Calculated properties

With r2SCAN+rVV10, we obtain for rhombohedral SnBaTl4Te4 (R-3m) a calculated direct gap Eg^dir of 0.95 eV. With HSE06, we obtain for rhombohedral ScAuCd2Te4 (R-3m) a calculated direct gap Eg^dir of 1.85 eV.